According to r2SCAN+rVV10, the reaction Te-O + H2O → Te-OH + H-O of one molecule with one Te-O bond in amorphous TeO2 (at one 2.11 Å bond picked for a low transition state, with the attacked Te bonded to 4 O, and the leaving O to 2 Te at an angle of 125° to the bond, with the molecule beside it, before it reacts) (remark: a learned potential made the glass) has a Te–O distance (attacked atom to leaving atom) of 2.10 angstrom, an interatomic distance from the attacked Te center to the O of the reacting molecule of 2.54 angstrom, a distance between the O of the molecule and the transferred H of 0.98 angstrom and a distance between the leaving O and the transferred H of 2.85 angstrom.